First-principles data

Al6Re (#63) (Al-rich by 0.2 at.%) was studied in r2SCAN + dilute-defect thermodynamics (remark: this method missed its lab check on diffusion in compounds), where its effective activation energy of Al vacancy diffusion along the c axis at 300 °C (formation + migration) equals 1.93 eV and its effective activation energy of Al interstitial diffusion along the c axis at 300 °C (formation + migration) equals 1.60 eV.